Calculated properties

crystal	case	method	remark	absorption energy (O taken from gaseous H2O minus H2, negative if exothermic) [eV]	energy relative to O on the surface [eV]
atomic oxygen incorporated interstitially just below the (110)-oriented Ta surface	1.6 O/nm², most stable site at a depth of 2.15–4.3 Å	rev-vdW-DF2	this method missed its lab check on pure metals	-1.51	1.20